DFT results

formula  space group  case  method  remark  N(E) within ~0.4 eV of E_F [states/eV per atom]
Y2ScTe2 (yttrium scandium telluride)  P4/mbm, No. 127  substitutional hafnium on the yttrium site, 1/12 substitution  vdW-DF2  -  1.069
Ag-Cu-Bi compound AgCu4Bi  F-43m, No. 216  substitutional magnesium on the silver site, 1/4 substitution  MS-B86bl  doubtful  0.256